First-principles data

Q: What does DFT (r2SCAN) give for La2MnCuSi4 (space group Amm2, no. 38) (remark: doubtful: it includes the strain energy of another functional's geometry)?
A: The formation energy is -0.6 eV atom⁻¹.

Task: estimate the DFT-PBEsol result for BaPtSi3 (space group I4mm, no. 107) (-4.5% biaxial strain in the (001) plane, other dimensions held) (remark: without LO-TO splitting).
Answer: highest Γ-point phonon frequency 390 cm^-1

Task: estimate the hybrid DFT (HSE06) result for BaSCl (space group C2/m, no. 12) (remark: doubtful: two programs disagree under PBEsol).
Answer: hole conductivity effective mass (directional harmonic mean) 3.070 m₀

Q: What does MACE-MPA-0 (machine-learned potential) give for ZrB2C (space group R-3m)?
A: The bulk modulus B is 220 GPa.

Task: estimate the rVV10 result for C4H9Cl2F3O3PSeSb (space group P21/c) (on the lattice of C4H9Cl2F3O3PSSb) (remark: doubtful: two programs disagree under rVV10).
Answer: hole conductivity effective mass (directional harmonic mean) 2.396 m₀

Task: estimate the DFT (r2SCAN) result for low-temperature monoclinic BaBiO3 (space group P21/c) (+3% biaxial strain in the (001) plane, other dimensions held).
Answer: E_strained − E_unstrained 23.43 meV/atom and direction-averaged in-plane stress σip (positive for tension) 7.377 GPa

Q: What does DFT (r2SCAN) give for cubic perovskite SrNbO3 (at 10 GPa)?
A: The electronic density of states near the Fermi level (within about 0.2 eV) is 0.224 states/eV per atom.

Task: estimate the DFT (r2SCAN) result for PbMgSn2Te4 (space group Cmmm).
Answer: mass density 6.465 g/cc, mean nearest-neighbour distance 3.095 Å, a 8.954 Å, b-axis lattice constant 12.62 Å, lattice parameter c 4.454 Å and avg. NN distance at the Te site (6 neighbors) 3.159 Å

Q: What does DFT (LDA) give for Sr4PbTe5 (space group I4/mmm)?
A: The formation energy is -1.6 eV atom⁻¹.

Q: What does DFT-PBEsol give for Sc4PtAuAg6 (space group I4mm, no. 107)?
A: The formation energy is -0.5 eV atom⁻¹.

Q: What does r²SCAN+rVV10 give for TiNiAl6 (space group C2/m) (at 10 GPa)?
A: The electronic density of states near the Fermi level (within about 0.2 eV) is 0.364 states/eV per atom.

Task: estimate the DFT (r2SCAN) result for Tl2SnBr6 (space group Fm-3m, no. 225).
Answer: volume 33 Å³/atom

Task: estimate the OFR2 result for Y4Ni3Pt (space group P4/mmm, no. 123) (on the lattice of Y4Rh3Pt).
Answer: electronic density of states near the Fermi level (within about 0.2 eV) 0.650 states/eV per atom

Task: estimate the r²SCAN+D4 result for InGa3S4 (space group R3m) (at 2 GPa).
Answer: calculated minimum direct energy gap 1.725 eV

Q: What does DFT (r2SCAN) give for Pb3Mg3SSe5 (space group P3m1) (+4.5% shear strain between [0001] and [1-100])?
A: The calculated band gap is 0.7 eV.

Q: What does DFT-PBEsol give for a 2D slab of ordered SnSe0.5Te0.5 (+2% biaxial strain in its plane)?
A: The VBM depth below vacuum is 4.3 eV.

Q: What does DFT (LDA) give for C2As2F12N2Te4 (space group P21/c, no. 14) (remark: doubtful)?
A: The me* is 2.48 m₀.

Q: What does rVV10 give for C15H7Cl2N4O2 (space group P21/c) (at 0.5 GPa) (remark: without LO-TO splitting)?
A: The highest Γ-point phonon frequency is 3180 cm^-1.

Q: What does r²SCAN+D3(BJ) give for C24H14N2O2Se2 (space group P21/c, no. 14)?
A: The volume is 10 Å³/atom.

Q: What does DFT (r2SCAN) give for RbRhS2 (space group R-3m, no. 166)?
A: The C33 is 98.49 GPa, the C44 is 37.57 GPa, the ν_VRH is 0.267, the polycrystalline longitudinal sound velocity is 4.991 km/s, the polycrystalline transverse sound velocity is 2.814 km/s and the Debye temperature (elastic) is 337.4 K.

Task: estimate the SCAN result for NbGaF3 (space group Pm-3m).
Answer: volume 15 Å³/atom

Task: estimate the PET-OMat-S (machine-learned potential) result for Li3NbS2Se2 (space group Cmm2, no. 35).
Answer: volume 30 Å³/atom

Q: What does HSE06+D3(BJ) give for Sr2NiO2Br2 (space group I4/mmm) (spins ferromagnetic) (remark: doubtful: the run may have ended in a false, metastable or unconverged electronic or spin state)?
A: The maximum local spin moment is 0.002 μB.

Q: What does evGW@r²SCAN give for GeH4 (space group C2/c, no. 15)?
A: The threshold energy for strong absorption (10 per micrometer) is 5.612 eV, the reflectance at 589 nm is 9.571 %, the refractive index at a wavelength of 589 nm is 1.896, the extinction coefficient κ (λ = 589 nm) is 0.000, the refractive index at a wavelength of 193 nm is 2.936 and the extinction coefficient κ (λ = 193 nm) is 1.838.